OFR2 gives RhKS2 (P-3m1, no. 164) a formation energy of -0.90 eV/atom.
DFT (PBEsol) predicts that InP (biaxial ε∥ = -1%, (110) plane) has a theoretical band gap of 0.58 eV. In the lab, unstrained InP (zinc blende, F-43m) shows a band gap of 1.34 eV (300 K).
vdW-DF3-opt2 gives ZnHgSTe (I212121, no. 24) (uniaxial strain ∥ [001]: +1.5%, transverse dimensions constant) (remark: doubtful: the gap is so narrow that the bands may be crossed or inverted) a theoretical band gap of 0.06 eV.
SevenNet-l3i5 (machine-learned potential) gives AlGaNP (P3m1, no. 156) a shear modulus (Hill average) of 40.89 GPa, a Young's modulus (Hill average) of 108.1 GPa, an elastic constant C11 of 143.6 GPa, an elastic constant C12 of 73.71 GPa, an elastic constant C13 of 72.04 GPa and an elastic constant C33 of 197.5 GPa.
rVV10 predicts that SnPt2S2Se4 (C2/m) (remark: without LO-TO splitting) has a highest zone-center phonon of 274 cm-1.
GFN1-xTB (tight binding) gives In5P3AsSb (Cm, no. 8) (biaxial ε∥ = +1.5%, (001) plane) a volume of 28.5 Å³/atom.
DFT (PBEsol) gives HfScN2 (P4/mmm, no. 123) a density of states within about 0.2 eV of the Fermi level of 0.215 states/eV per atom, a mean Fermi velocity of 9.205 10⁵ m/s, a Drude plasma energy (mean over directions) of 6.912 eV, a Drude plasma energy (in the basal plane) of 6.981 eV, a Drude plasma energy (along c) of 6.772 eV and a resistivity times mean free path, ρλ (mean over directions) of 10.33 10⁻¹⁶ Ω m².
DFT (r2SCAN) predicts that TaLi3SSe3 (R3m, no. 160) has a volume of 30.0 Å³/atom.
DFT (r2SCAN) predicts that TiN (P63/mmc, no. 194) (P63/mmc symmetry prior to optimization) has a density of states within about 0.2 eV of the Fermi level of 0.487 states/eV per atom, a mean Fermi velocity of 4.871 10⁵ m/s, a Drude plasma energy (mean over directions) of 5.616 eV, a Drude plasma energy (in the basal plane) of 5.250 eV, a Drude plasma energy (along c) of 6.284 eV and a resistivity times mean free path, ρλ (mean over directions) of 8.610 10⁻¹⁶ Ω m². Experiment gives TiN (Fm-3m) a plasma energy of 7 eV.
DFT (r2SCAN) predicts that CGe2Si5 (P3m1, no. 156) has a lattice constant a of 3.713 Å, a lattice constant c of 12.37 Å, a density of 3.348 g/cm³, a mean distance to the nearest neighbour of 2.226 Å, a shortest distance from C to its first shell of neighbours of 2.016 Å and a longest distance from C to its first shell of neighbours of 2.227 Å.
DFT (PBEsol) gives WHfSe2Te2 (P-6m2, no. 187) a theoretical band gap of 0.00 eV.
DFT (PBEsol) predicts that TiBaP2S8 (P-3, no. 147) has a formation energy of -0.86 eV/atom.
hybrid DFT (HSE06) predicts that Pb2ZnSe3 (Cc) has a mean distance from the Pb site to its 4 nearest neighbours of 2.972 Å.
hybrid DFT (HSE06) predicts that CuBC4N4 (P-43m, no. 215) (biaxial ε∥ = -0.8%, (001) plane) has a theoretical smallest direct gap of 4.979 eV.
TASK predicts that MgAl2Te4 (I422) has a theoretical smallest direct gap of 1.616 eV.
r2SCAN+SOC predicts that AlAuZnCa (Cmc21, no. 36) has a density of states within about 0.2 eV of the Fermi level of 0.365 states/eV per atom.
HISS predicts that CrGe4 (Im-3m, no. 229) has a density of states within about 0.2 eV of the Fermi level of 0.356 states/eV per atom, a spin polarisation near the Fermi level of 41.22 % and a largest spin moment on one atom of 3.050 μB.
MACE-MPA-0 (machine-learned potential) gives InAuNi (Imma, no. 74) (ε_[010] = +1%, uniaxial) (remark: without LO-TO splitting) a highest zone-center phonon of 211 cm-1.
r2SCAN-L gives InScSe2 (P63/mmc, no. 194) a volume of 25.5 Å³/atom.
r2SCAN-L predicts that Ti3TaC4 (Pm-3m, no. 221) has a density of states within about 0.2 eV of the Fermi level of 0.225 states/eV per atom.
HISS gives SnGaAlMgAs4 (I-4, no. 82) (at p = 2 GPa) a theoretical band gap of 2.17 eV.
SOGGA predicts that Cu5SbTe2 (I4/mmm, no. 139) (remark: doubtful: it includes the strain energy of another functional's geometry) has a formation energy of 0.02 eV/atom.
DFT (PBEsol) gives MoWO4 (Cmmm, no. 65) (ε_[001] = -2.25%, uniaxial) a volume of 10.7 Å³/atom.
MACE-MPA-0 (machine-learned potential) predicts that Ca3SbBr2Cl (P4/mmm) has a formation energy of -1.86 eV/atom.
MS0 predicts that PdGeF6 (R-3m) (remark: doubtful: it relaxed to a cell whose proportions differ from the given one's by over 8%) has a theoretical smallest direct gap of 2.277 eV.
GFN1-xTB (tight binding) predicts that Pb6SSe5 (C2/m) (+0.5% biaxial strain in the (100) plane) has an energy relative to the unstrained cell of 0.247 meV/atom and a mean in-plane stress, positive in tension of 0.337 GPa.
hybrid DFT (HSE06) gives ZnSe a theoretical band gap of 2.44 eV. In the lab, ZnSe (F-43m) shows a band gap of 2.58 eV (sphalerite, at Γ).
DFT (r2SCAN) predicts that Mg7S2Se3Te2 (R3m) has a density of 3.170 g/cm³, a mean distance to the nearest neighbour of 2.555 Å, a lattice constant a of 4.244 Å, a lattice constant c of 73.16 Å and a mean distance from the Mg site to its 4 nearest neighbours of 2.608 Å.
DFT (r2SCAN) gives AgCo2Hf (P4/mmm, no. 123) a lowest optical phonon at the zone centre (negative if imaginary) of 120.3 cm⁻¹.
MS2 predicts that Hf2MoAu (Fm-3m) has a formation energy of -0.31 eV/atom.
rMS-RPBEl predicts that La2Bi (I4/mmm) has a theoretical band gap of 0.00 eV.
hybrid DFT (HSE06) predicts that CaSe2 (C2/c, no. 15) (fixed SrSe2 cell) has a theoretical smallest direct gap of 1.466 eV.